Formula  Symmetry  Case  Theory  Remark  Minimum stable charge q_min [e]
Si2CN4  Aea2, #41  carbon-site bismuth  r²SCAN with HSE06 band edges  the carriers may be the host's own; a charge may not be stable; a further charge may be stable; this method missed its lab check  -3
Aurivillius-phase Ta2Bi2SrO9  Cmc21, #36  strontium-site manganese  HSE06  this method missed its lab check  0.00